Computed values

Compound & Space group & Case & Functional & Remark & Calculated min. direct gap [eV] & measured \\
\hline
PbSb2O6-type CaSb2O6 & P-31m & +0.75% uniaxial strain along [1-100] & HSE06@PBE & - & 4.855 & - \\
h-tungsten trioxide & P6/mmm, #191 & - & revPBE & - & 1.278 & WO3 (P21/c): smallest direct gap 3.5 eV (direct optical gap, photoelectrochemical) \\
indium fluoride & P-3m1, #164 & - & GW (G0W0@PBE) & - & 6.725 & InF3 (R-3c): band gap 8.2 eV \\
ordered In0.5Ga0.5Se & R3m, #160 & -0.8% biaxial strain in the (0001) plane & LDA & - & 0.421 & - \\
cadmium antimonide & Pbca, #61 & +0.5% biaxial strain in the (001) plane & vdW-DF-C09 & doubtful: the gap is so narrow that the bands may be crossed or inverted & 0.247 & - \\
ordered Cd0.5Hg0.25Zn0.25S & P3m1, #156 & - & HSE06@PBE & - & 1.633 & - \\
cubic lead zirconate & Pm-3m, #221 & - & HSE06@PBE & - & 3.495 & - \\
hexagonal InGaO3 & - & -1.5% uniaxial strain along [0001] & LDA & - & 1.807 & unstrained InGaO3 (β-Ga2O3 type, C2/m): band gap 3.3 eV (approximate) \\
NaBBr4 & Cmcm, #63 & - & LDA & - & 4.232 & - \\
Pb2SnTiO6 & Pmm2, #25 & +2.25% shear strain between [100] and [001] & HSE06 & - & 3.091 & - \\
Na2MoO4 & Fd-3m & +1.5% biaxial strain in the (111) plane & PBE0@PBE & - & 6.906 & unstrained Na2MoO4 (Fd-3m): optical gap 4.57 eV (absorption edge from [F(R)hv]^2 plot, UV-Vis diffuse reflectance) \\
ordered In0.5Al0.5As0.5Sb0.25P0.25 & Pm, #6 & +2% biaxial strain in the (100) plane & GW (G0W0@PBEsol) & - & 0.770 & - \\
ZrPtS4 & P2/m & on the lattice of TiPtS4 & LDA & - & 0.317 & - \\
CoF2 & P42/mnm & -4.5% biaxial strain in the (001) plane & PBEsol & doubtful & 0.262 & - \\
YAlSe3 & Imma, #74 & - & HSE06@PBE & - & 1.393 & - \\
lithium niobate & R3m, #160 & - & GW (G0W0@LDA) & - & 5.521 & LiNbO3 (R3c): smallest direct gap 3.9 eV (single crystal, 298 K, direct transition) \\